DFT results

Within r²SCAN, Hf2Ni2Ti (space group Immm, #71) is found to have a lightness in the CIE L*a*b* color space of 81, a CIELAB a* (+ red, − green) of 2, a colour coordinate b* of 5 and a C*ab of 6.
CV6Zn2 (space group P-62m, #189) was studied in r²SCAN, where its lightness in the CIE L*a*b* color space equals 80, its CIELAB a* (+ red, − green) equals 3, its colour coordinate b* equals 0.00 and its C*ab equals 3.
Within r²SCAN, Au3Mg2Y3 (space group P6_3/mcm, #193) is found to have a lightness in the CIE L*a*b* color space of 82, a CIELAB a* (+ red, − green) of 1, a colour coordinate b* of 12 and a C*ab of 12.
Within r²SCAN, BaAu (space group Cmcm) is found to have a lightness in the CIE L*a*b* color space of 69, a CIELAB a* (+ red, − green) of 9, a colour coordinate b* of 20 and a C*ab of 22.
AuS2Ta (space group P6_3/mmc, #194) was studied in r²SCAN, where its lightness in the CIE L*a*b* color space equals 71, its CIELAB a* (+ red, − green) equals -5, its colour coordinate b* equals 11 and its C*ab equals 12.
Within r²SCAN, Mn2Fe3Zn (space group P4/mmm) is found to have a lightness in the CIE L*a*b* color space of 82, a CIELAB a* (+ red, − green) of 0.00, a colour coordinate b* of 3 and a C*ab of 3.
PtRhSn2Zn3 (space group P6_3/mmc, #194) was studied in r²SCAN, where its lightness in the CIE L*a*b* color space equals 75, its CIELAB a* (+ red, − green) equals 3, its colour coordinate b* equals -1 and its C*ab equals 3.
Within r²SCAN, Ag3In2Ga2 (space group C2/m) is found to have a lightness in the CIE L*a*b* color space of 89, a CIELAB a* (+ red, − green) of 0.00, a colour coordinate b* of -1 and a C*ab of 1.
L12 CuPd3 was studied in r²SCAN, where its lightness in the CIE L*a*b* color space equals 86, its CIELAB a* (+ red, − green) equals 0.00, its colour coordinate b* equals 2 and its C*ab equals 2.
Pt3Cd2Ga (space group R-3m) was studied in r²SCAN, where its lightness in the CIE L*a*b* color space equals 81, its CIELAB a* (+ red, − green) equals -2, its colour coordinate b* equals 6 and its C*ab equals 6.
Within r²SCAN, CSi2W2Y2 (space group C2/m, #12) is found to have a lightness in the CIE L*a*b* color space of 74, a CIELAB a* (+ red, − green) of -2, a colour coordinate b* of 1 and a C*ab of 2.
Co2MgNb (space group P4/mmm, #123) was studied in r²SCAN, where its lightness in the CIE L*a*b* color space equals 77, its CIELAB a* (+ red, − green) equals 4, its colour coordinate b* equals 0.00 and its C*ab equals 4.
ζ-Cu10Sn3 (space group P6_3/m, #176) was studied in r²SCAN, where its lightness in the CIE L*a*b* color space equals 83, its CIELAB a* (+ red, − green) equals 6, its colour coordinate b* equals 5 and its C*ab equals 8.
Within r²SCAN, In3IrSc3Si2 (space group P-62m, #189) is found to have a lightness in the CIE L*a*b* color space of 74, a CIELAB a* (+ red, − green) of 5, a colour coordinate b* of -5 and a C*ab of 7.
MgPd4Sc3 (space group I4/mmm, #139) was studied in r²SCAN, where its lightness in the CIE L*a*b* color space equals 70, its CIELAB a* (+ red, − green) equals 9, its colour coordinate b* equals 10 and its C*ab equals 13.
Within r²SCAN, AgIn4Sn (space group Fddd, #70) is found to have a lightness in the CIE L*a*b* color space of 94, a CIELAB a* (+ red, − green) of 0.00, a colour coordinate b* of 0.00 and a C*ab of 0.00.